Calculated properties

When a RhNiCuZn(110) slab in F-43m, #216 (d_slab = 4.1 Å) is calculated with r2SCAN, the work function is 4.76 eV. When a slab cut parallel to the (001) plane of CuSn2 (approx. thickness 12 Å, In instead of the outermost Sn) is calculated with HSE06, the work function is 4.24 eV. When a ZrPt7Ge2(100) slab in I4/mmm, #139 (d_slab = 4.0 Å) is calculated with mBEEF, the work function is 5.01 eV. When a HfTaCN(11-20) slab in R-3m, #166 (d_slab = 6.3 Å) is calculated with r2SCAN, the work function is 3.57 eV.